First-principles data

HSE03 predicts that a (110)-oriented tetragonal Mg3IrAu2 surface (P4/mmm) (11.0 Å film) (remark: doubtful: it includes the strain energy of another functional's geometry) has a γ_surf of 1.3 J/m^2.